Calculated properties

HSE06 predicts that hexagonal MnNb3Si2Sn2 [P-6m2] (on the lattice of Nb3TiSi2Sn2) has a density of states within about 0.4 eV of the Fermi level of 0.350 states/eV per atom, a spin polarisation near the Fermi level of 6.09 % and a largest spin moment on one atom of 3.756 μB. EAM (force field) gives orthorhombic Ag2AuCu5 [Imma] a shear modulus (Hill average) of 23.03 GPa, a Young's modulus (Hill average) of 64.84 GPa, a highest zone-centre vibration of the computed cell of 216.0 cm⁻¹, an energy relative to the Cmmm order of -11.07 meV/atom, a Poisson's ratio (Hill average) of 0.408 and a longitudinal speed of sound in a polycrystal of 3.714 km/s.